DFT results

According to r²SCAN, Cl1 F4 Li1 Np1 (C2/m, monoclinic) has a me* along a of 10 m_e and an electron effective mass along [010] of 17 m_e.
At the r2SCAN+rVV10 level, CsNa2BS3 (Pmmn) shows a me* along a of 0.83 m_e, an electron m* (∥ c) of 4.6 m_e and an electron effective mass along [010] of 4.7 m_e.
At the r2SCAN+rVV10 level, Na2PuBr5 (Cmcm) shows a me* along a of 4.9 m_e and an electron m* (∥ c) of 11 m_e.
At the r²SCAN level, Al4 Cd1 P4 Se1 (R3m, rhombohedral) shows an in-plane electron effective mass m*ab of 0.33 m_e and an electron m* (∥ c) of 0.52 m_e.